DFT results

- AlSc3YN5 (No. 44), -1.2% equibiaxial strain in (010): r2SCAN strain energy 5.111 meV/atom, average in-plane stress (tensile positive) -5.813 GPa
- GaAlO3 (Cm), -0.8% uniaxial strain along [001]: PET-OMat-S+D3(BJ) (machine-learned potential) strain energy 0.494 meV/atom, σ_uniaxial (tensile > 0) -2.068 GPa
- beta-quartz silicon(IV) oxide, -1.2% equibiaxial strain in (11-20): SevenNet-l3i5+D3(BJ) (machine-learned potential) strain energy 2.530 meV/atom, average in-plane stress (tensile positive) -2.433 GPa
- SnHfGe2O8 (No. 82), -0.8% strain applied along the [001] axis: PBEsol strain energy 0.549 meV/atom, σ_uniaxial (tensile > 0) -1.857 GPa
- wurtzite indium monophosphide, uniaxial [1-100] strain of +1.6%, laterally clamped: SevenNet-l3i5 (machine-learned potential) strain energy 2.257 meV/atom, σ_uniaxial (tensile > 0) 1.660 GPa
- ordered GaTe0.5Se0.5 (No. 187), ε_biax = +2.4% in the (0001) plane, all other strains zero: PBE+D3(BJ) strain energy 8.943 meV/atom, average in-plane stress (tensile positive) 2.107 GPa
- ordered W0.75Mo0.25SSe (No. 156), -3% equibiaxial strain in (0001): GFN1-xTB (tight binding) strain energy 22.09 meV/atom, average in-plane stress (tensile positive) -6.958 GPa
- ordered Mg0.25Cd0.75S (No. 160), +2.4% strain applied along the [0001] axis: MACE-MPA-0 (machine-learned potential) strain energy 2.974 meV/atom, σ_uniaxial (tensile > 0) 1.592 GPa
- paraelectric lithium metaniobate, +1.5% equibiaxial strain in (0001): PBEsol strain energy 3.957 meV/atom, average in-plane stress (tensile positive) 3.888 GPa
- HfCrSb2 (P-3m1), +1% biaxial strain in the (0001) plane: PET-OMat-S (machine-learned potential) strain energy 1.092 meV/atom, average in-plane stress (tensile positive) 0.803 GPa
- Zr2HfTiO8 (Immm), +1.6% biaxial strain in the (001) plane: PET-MAD-S 1.6+D3(BJ) (machine-learned potential) strain energy 11.12 meV/atom, average in-plane stress (tensile positive) 8.936 GPa
- cubic dilithium sulfide, -1% equibiaxial strain in (001): MS2 strain energy 1.288 meV/atom, average in-plane stress (tensile positive) -1.058 GPa